According to r²SCAN, Pd$_{5}$Ag$_{6}$Sb (space group P4/mmm, #123) has a G-modulus of 41 GPa and an E-modulus of 111 GPa.

At the QSGW level, Cd$_{4}$Ta$_{2}$O$_{9}$ (space group P-3c1, #165) shows a calculated electronic band gap of 5.3 eV.

At the r2SCAN+rVV10 level, ordered PtAs$_{0.5}$P$_{1.5}$ (space group Pm, #6) shows a cell volume per atom of 17 Å^3/atom.

At the r2SCAN+rVV10 level, HfTe (space group P4/nmm, #129) shows a calculated electronic band gap of 0.0 eV.

According to HSE06, CaFeTi(PO$_{4}$)$_{3}$ (space group R3c, #161) has a calculated smallest direct band-gap energy E$_{g}$,dir of 4.07 eV, a mass density of 3.10 g/cc and an energy relative to the most stable decomposition products of -5 meV per atom.

At the r²SCAN level, the (0001) surface of RuIr3 (space group R-3m) (slab: large) shows a H$_{2}$O adsorption energy (r2SCAN) of -0.45 eV.

At the r2SCAN0 level, Mg$_{8}$WO$_{4}$(SO$_{4}$)$_{7}$ (space group Cm, #8) shows a calculated electronic band gap of 3.2 eV.

At the r²SCAN level, ordered Cu$_{3}$Ta$_{0.2}$Nb$_{0.8}$S$_{4}$(001) surface (space group P-42m, #111) (another cut of the same face) (remark: may be polar) shows a surface energy σ of 0.6 J/m².

At the HSE06 level, Gd$_{2}$Zr$_{2}$O$_{7}$ (space group Amm2, #38) shows a calculated electronic band gap of 5.1 eV.

According to r²SCAN, GaAsSe (space group Pnma, #62) has a G-modulus of 11 GPa and an E-modulus of 27 GPa.

According to r²SCAN, K$_{2}$Mg$_{3}$Mo$_{6}$O$_{16}$ (space group P-3m1, #164) has a G-modulus of 56 GPa and an E-modulus of 145 GPa.

According to HSE06 with 40% exact exchange, KPb6S24Tc (space group Pm, No. 6) (share: 40) has a HSE06 band gap with 40% exact exchange of 0.73 eV.

At the r²SCAN level, Zr$_{8}$O$_{15}$ (space group Pmm2, #25) shows an enthalpy of formation of -3.6 eV atom⁻¹.

At the HSE06 level, Lu$_{4}$Zr$_{3}$O$_{10}$SCl$_{2}$ (space group Pm, #6) shows a calculated smallest direct band-gap energy E$_{g}$,dir of 4.57 eV.

According to r2SCAN+rVV10, MgGaAlTe$_{2}$Se$_{2}$ (space group C2, #5) has a compression modulus of 36 GPa.

At the r2SCAN+U level, NiTeO3 (space group Pbca) shows a mass density of 5.54 g/cc and an energy relative to the most stable decomposition products of 55 meV per atom.